Simulation summary

Task: estimate the r2SCAN+rVV10 shifted to the HSE06 gap result for C15H10BrClO3 [P-1].
Answer: E_onset (direct absorption, α = 1/μm) 4.30 eV, calculated absorption threshold measured from the band-gap energy 0.17 eV, E_onset (direct absorption, α = 10/μm) 4.47 eV, α_dir(589 nm) 0.00 per μm and photovoltaic efficiency limit of a 0.5 μm film from direct optical transitions 0.0 %

Q: What does r2SCAN shifted to the HSE06 gap with spin–orbit coupling give for Na2YNpO6 [P2_1/c]?
A: The E_onset (direct absorption, α = 1/μm) is 2.88 eV, the calculated absorption threshold measured from the band-gap energy is 0.05 eV, the E_onset (direct absorption, α = 10/μm) is 4.15 eV, the α_dir(589 nm) is 0.00 per μm and the photovoltaic efficiency limit of a 0.5 μm film from direct optical transitions is 5.4 %.

Task: estimate the r2SCAN shifted to the HSE06 gap with spin–orbit coupling result for trigonal BiPO4.
Answer: E_onset (direct absorption, α = 1/μm) 5.04 eV, calculated absorption threshold measured from the band-gap energy 0.10 eV, E_onset (direct absorption, α = 10/μm) 5.13 eV, α_dir(589 nm) 0.00 per μm and photovoltaic efficiency limit of a 0.5 μm film from direct optical transitions 0.0 %

Q: What does r2SCAN+U shifted to the HSE06 gap give for Mg3FeO4 [P-1]?
A: The E_onset (direct absorption, α = 1/μm) is 3.81 eV, the calculated absorption threshold measured from the band-gap energy is 0.48 eV, the E_onset (direct absorption, α = 10/μm) is 3.86 eV, the α_dir(589 nm) is 0.00 per μm and the photovoltaic efficiency limit of a 0.5 μm film from direct optical transitions is 0.3 %.

Q: What does r2SCAN+rVV10 shifted to the HSE06 gap give for C9H10N2O4 [P-1]?
A: The E_onset (direct absorption, α = 1/μm) is 2.99 eV, the calculated absorption threshold measured from the band-gap energy is 0.00 eV, the E_onset (direct absorption, α = 10/μm) is 3.01 eV, the α_dir(589 nm) is 0.00 per μm and the photovoltaic efficiency limit of a 0.5 μm film from direct optical transitions is 3.5 %.

Task: estimate the r2SCAN shifted to the HSE06 gap result for Li6Pb2O7 [P-1].
Answer: E_onset (direct absorption, α = 1/μm) 2.99 eV, calculated absorption threshold measured from the band-gap energy 0.18 eV, E_onset (direct absorption, α = 10/μm) 3.73 eV, α_dir(589 nm) 0.00 per μm and photovoltaic efficiency limit of a 0.5 μm film from direct optical transitions 4.9 %

Q: What does r2SCAN+rVV10 shifted to the HSE06 gap give for ordered Cs0.4Li0.6Br [C2/m]?
A: The E_onset (direct absorption, α = 1/μm) is 5.81 eV, the calculated absorption threshold measured from the band-gap energy is 0.11 eV, the E_onset (direct absorption, α = 10/μm) is 6.76 eV, the α_dir(589 nm) is 0.00 per μm and the photovoltaic efficiency limit of a 0.5 μm film from direct optical transitions is 0.0 %.

Task: estimate the r2SCAN shifted to the HSE06 gap result for CsCdAsO4 [R-3].
Answer: E_onset (direct absorption, α = 1/μm) 4.93 eV, calculated absorption threshold measured from the band-gap energy 0.82 eV, E_onset (direct absorption, α = 10/μm) 5.29 eV, α_dir(589 nm) 0.00 per μm and photovoltaic efficiency limit of a 0.5 μm film from direct optical transitions 0.0 %

Q: What does r2SCAN shifted to the HSE06 gap give for K2Hg(SO4)2 [R-3m]?
A: The E_onset (direct absorption, α = 1/μm) is 3.87 eV, the calculated absorption threshold measured from the band-gap energy is 0.56 eV, the E_onset (direct absorption, α = 10/μm) is 5.11 eV, the α_dir(589 nm) is 0.00 per μm and the photovoltaic efficiency limit of a 0.5 μm film from direct optical transitions is 0.2 %.

Task: estimate the r2SCAN+U+rVV10 shifted to the HSE06 gap result for V2Cl3F [C2/m].
Answer: E_onset (direct absorption, α = 1/μm) 4.40 eV, calculated absorption threshold measured from the band-gap energy 0.16 eV, E_onset (direct absorption, α = 10/μm) 5.56 eV, α_dir(589 nm) 0.00 per μm and photovoltaic efficiency limit of a 0.5 μm film from direct optical transitions 0.0 %

Q: What does r2SCAN shifted to the HSE06 gap give for GdLuV2O8 [I-4m2]?
A: The E_onset (direct absorption, α = 1/μm) is 4.75 eV, the calculated absorption threshold measured from the band-gap energy is 0.28 eV, the E_onset (direct absorption, α = 10/μm) is 5.19 eV, the α_dir(589 nm) is 0.00 per μm and the photovoltaic efficiency limit of a 0.5 μm film from direct optical transitions is 0.0 %.

Q: What does r2SCAN+rVV10 shifted to the HSE06 gap give for C26H22CuN8O12 [P-1]?
A: The E_onset (direct absorption, α = 1/μm) is 4.13 eV, the calculated absorption threshold measured from the band-gap energy is 0.02 eV, the E_onset (direct absorption, α = 10/μm) is 5.72 eV, the α_dir(589 nm) is 0.00 per μm and the photovoltaic efficiency limit of a 0.5 μm film from direct optical transitions is 0.0 %.

Task: estimate the r2SCAN shifted to the HSE06 gap result for KAlTi2O6 [C2/c].
Answer: E_onset (direct absorption, α = 1/μm) 5.06 eV, calculated absorption threshold measured from the band-gap energy 0.03 eV, E_onset (direct absorption, α = 10/μm) 5.36 eV, α_dir(589 nm) 0.00 per μm and photovoltaic efficiency limit of a 0.5 μm film from direct optical transitions 0.0 %

Q: What does r2SCAN+rVV10 shifted to the HSE06 gap give for Re2Sb4O13 [P-1]?
A: The E_onset (direct absorption, α = 1/μm) is 3.77 eV, the calculated absorption threshold measured from the band-gap energy is 0.09 eV, the E_onset (direct absorption, α = 10/μm) is 4.14 eV, the α_dir(589 nm) is 0.00 per μm and the photovoltaic efficiency limit of a 0.5 μm film from direct optical transitions is 0.3 %.

Q: What does r2SCAN+U shifted to the HSE06 gap give for Li2MnGe3O8 [R-3m]?
A: The E_onset (direct absorption, α = 1/μm) is 5.25 eV, the calculated absorption threshold measured from the band-gap energy is 2.36 eV, the E_onset (direct absorption, α = 10/μm) is 6.16 eV, the α_dir(589 nm) is 0.00 per μm and the photovoltaic efficiency limit of a 0.5 μm film from direct optical transitions is 0.3 %.

Q: What does r2SCAN+rVV10 shifted to the HSE06 gap give for CaGa4Se7 [Pmn21]?
A: The E_onset (direct absorption, α = 1/μm) is 3.04 eV, the calculated absorption threshold measured from the band-gap energy is 0.18 eV, the E_onset (direct absorption, α = 10/μm) is 3.48 eV, the α_dir(589 nm) is 0.00 per μm and the photovoltaic efficiency limit of a 0.5 μm film from direct optical transitions is 4.6 %.